First-principles data

Compound; Symmetry; System; Functional; Remark; Result
wolframite-type scandium tantalate; -; Se_Sc, 1 out of 4; r2SCAN+D3(BJ); doubtful: the result may have an error that comes from the set-up or the analysis; maximum site-projected spin moment 0.263 μ_B
SrMn2F6; C2/m; (010) surface, 6.1 Å film; r2SCAN+rVV10; not the ground state; maximum site-projected spin moment 4.432 μ_B
Bi3TaO7; C2221; W substituting for Ta, 1 in 4; RS-DDH; doubtful: differences from other cells or methods may come from unequal k-meshes, smearings or other settings; maximum site-projected spin moment 0.432 μ_B
CrPd2O6; -; sheet; PBEsol+SOC; -; "maximum site-projected spin moment 2.000 μ_B; largest magnitude of the atomic orbital moment μ_L 0.055 μ_B"
LiSrCrF6; P312, trigonal; -; MS-B86bl; -; maximum site-projected spin moment 2.856 μ_B
LaPuBr6; P-3, trigonal; -; BEEF-vdW; -; maximum site-projected spin moment 5.052 μ_B
TiTaO4; P21/c, monoclinic; -; r2SCAN; -; "maximum site-projected spin moment 0.694 μ_B; density of electronic states g(E) within roughly 0.4 eV on either side of the Fermi level 0.231 states/eV per atom; spin polarization around the Fermi energy 78.10 %"
CrSeI; Pmmn, orthorhombic; two-dimensional crystal, N = 3 layers; r2SCAN; -; maximum site-projected spin moment 3.156 μ_B
RuGaF6; R-3, rhombohedral; -; r2SCAN; -; maximum site-projected spin moment 0.734 μ_B
Ni2SiO4; Fd-3m; W substituting for Ni, 25% W; r2SCAN; doubtful: differences from other cells or methods may come from unequal k-meshes, smearings or other settings; maximum site-projected spin moment 1.618 μ_B
TiMnO4; P2/c, monoclinic; -; PBEsol+U; not the ground state; maximum site-projected spin moment 2.999 μ_B
Cs2MnZnF6; Fm-3m; -; optPBE-vdW; -; maximum site-projected spin moment 4.556 μ_B
(110)-oriented YZrCo2 surface; P4/mmm, tetragonal; thickness t = 6.8 Å; r2SCAN; doubtful; maximum site-projected spin moment 1.316 μ_B
2H-niobium disulphide; -; vanadium on the niobium site, 1 out of 8; HISS; -; maximum site-projected spin moment 1.851 μ_B
potassium chromite; P63/mmc, hexagonal; -; HSE06; not the ground state; maximum site-projected spin moment 2.664 μ_B
LiH2SeI; Pmma, orthorhombic; As_Se, 1 out of 8; HSE06; doubtful: the result may have an error that comes from the set-up or the analysis; maximum site-projected spin moment 0.107 μ_B